Simulation summary

Calculations on a Li dopant on a Be site in MgBe2Te3 in Cmc2_1, #36 with the study of a defect (r2SCAN, against HSE06's band edges, with one trapped carrier's self-interaction removed) yield an E_form (mid-gap Fermi level, growth conditions favoring the defect) of -0.24 eV.

With the study of a defect (r2SCAN, against HSE06's band edges), we obtain for the H interstitial in LiTiRhGe in F-43m, #216 an E_form (mid-gap Fermi level, growth conditions favoring the defect) of 1.87 eV and an E_f(H_i⁺, E_F = E_VBM) of 0.93 eV.

Calculations on interstitial H in Cu2HgGeSeS3 in Cm with the study of a defect (r2SCAN, against HSE06's band edges) yield an E_form (mid-gap Fermi level, growth conditions favoring the defect) of 1.34 eV.

Calculations on the H interstitial in CuAlTe2 in P-4m2, #115 with the study of a defect (r2SCAN, against HSE06's band edges) yield an E_form (mid-gap Fermi level, growth conditions favoring the defect) of 1.52 eV.

Calculations on the H interstitial in YAsP4 in P2_1/m, #11 with the study of a defect (r2SCAN, against HSE06's band edges) yield an E_form (mid-gap Fermi level, growth conditions favoring the defect) of 0.79 eV.

With the study of a defect (r2SCAN, against HSE06's band edges), we obtain for a Se vacancy defect in Rb2Zn2ThSeS4 in Cmcm, #63 an E_form (mid-gap Fermi level, growth conditions favoring the defect) of 0.86 eV.

With the study of a defect (r2SCAN, against HSE06's band edges), we obtain for Ni on Cu's site in Li5CuS3 in C2/c an E_form (mid-gap Fermi level, growth conditions favoring the defect) of 0.99 eV.

Calculations on interstitial H in PbMg15Te16 in P-4m2 with the study of a defect (r2SCAN, against HSE06's band edges) yield an E_form (mid-gap Fermi level, growth conditions favoring the defect) of 1.18 eV.

Calculations on interstitial H in CsPd2Te3 in R-3m with the study of a defect (r2SCAN, against HSE06's band edges) yield an E_form (mid-gap Fermi level, growth conditions favoring the defect) of 1.47 eV.

Calculations on Mg on Ga's site in Zn3Ga4Ge3N10 in P21 with the study of a defect (r2SCAN, against HSE06's band edges, with one trapped carrier's self-interaction removed) yield an E_form (mid-gap Fermi level, growth conditions favoring the defect) of 1.10 eV.

Calculations on the Cu interstitial in SiB2O5 in P2_12_12_1, #19 with the study of a defect (r2SCAN, against HSE06's band edges) yield an E_form (mid-gap Fermi level, growth conditions favoring the defect) of 2.46 eV and a formation energy of interstitial Cu at mid-gap, referenced to elemental Cu of 2.46 eV.

Calculations on interstitial H in tetragonal YOF in P4/nmm with the study of a defect (r2SCAN, against HSE06's band edges) yield an E_form (mid-gap Fermi level, growth conditions favoring the defect) of 2.06 eV.

With the study of a defect (r2SCAN, against HSE06's band edges, with one trapped carrier's self-interaction removed), we obtain for the H interstitial in Rb2Cu2HfSe4 in P4_2/mcm, #132 an E_form (mid-gap Fermi level, growth conditions favoring the defect) of 1.92 eV.

Calculations on Ba on K's site in K2AcF5 in Cmcm with the study of a defect (r2SCAN, against HSE06's band edges, with one trapped carrier's self-interaction removed) yield an E_form (mid-gap Fermi level, growth conditions favoring the defect) of -2.21 eV.

With the study of a defect (r2SCAN+rVV10, against HSE06's band edges), we obtain for a Pb dopant on a Bi site in Bi2MgS4 in C2/m, #12 an E_form (mid-gap Fermi level, growth conditions favoring the defect) of -0.06 eV.

Calculations on Sb on Se's site in MgSnSe2 in Pnma with the study of a defect (r2SCAN+rVV10, against HSE06's band edges, with one trapped carrier's self-interaction removed) yield an E_form (mid-gap Fermi level, growth conditions favoring the defect) of 1.25 eV.

Calculations on the F interstitial in AlTiO2(AsO4) in C2, #5 with the study of a defect (r2SCAN, against HSE06's band edges) yield an E_form (mid-gap Fermi level, growth conditions favoring the defect) of 1.78 eV and a formation energy of interstitial F at mid-gap, referenced to elemental F of -1.08 eV.

Calculations on the H interstitial in Ba2CaSnTe4 in Ama2, #40 with the study of a defect (r2SCAN, against HSE06's band edges) yield an E_form (mid-gap Fermi level, growth conditions favoring the defect) of 1.41 eV.

With the study of a defect (r2SCAN, against HSE06's band edges, with one trapped carrier's self-interaction removed), we obtain for a Sb dopant on a Se site in Zn2BeSe3 in Cmc2_1, #36 an E_form (mid-gap Fermi level, growth conditions favoring the defect) of 1.09 eV.

Calculations on a N dopant on an O site in CaAl12O19 in P6_3/mmc, #194 with the study of a defect (r2SCAN, against HSE06's band edges) yield an E_form (mid-gap Fermi level, growth conditions favoring the defect) of 0.61 eV.

Calculations on the H interstitial in Mg2BePCl3 in P-3m1, #164 with the study of a defect (r2SCAN+rVV10, against HSE06's band edges) yield an E_form (mid-gap Fermi level, growth conditions favoring the defect) of 2.15 eV.

With the study of a defect (r2SCAN, against HSE06's band edges), we obtain for the H interstitial in CuBSe2 in P2_1/c, #14 an E_form (mid-gap Fermi level, growth conditions favoring the defect) of 1.00 eV.

With the study of a defect (r2SCAN+rVV10, against HSE06's band edges), we obtain for In on Sn's site in SnIrI5 in P21 an E_form (mid-gap Fermi level, growth conditions favoring the defect) of 0.80 eV.

With the study of a defect (r2SCAN+rVV10, against HSE06's band edges, with one trapped carrier's self-interaction removed), we obtain for Sb on Te's site in LiMg2InTe4 in Pmn21 an E_form (mid-gap Fermi level, growth conditions favoring the defect) of 1.32 eV.